formula & space group & functional & volume [Å³ per atom] \\
\hline
AcBeH$_5$ & R$\bar{3}$c, rhombohedral & DFT (r2SCAN) & 9.8 \\
Cs$_3$LaBi$_2$S$_6$ & C2/m, monoclinic & r2SCAN+rVV10 & 30.8 \\
ScNi$_2$Ge$_3$ & I4/mmm, tetragonal & DFT (r2SCAN) & 15.5 \\
Ti$_2$TaAl & Cmcm, orthorhombic & DFT (r2SCAN) & 16.7 \\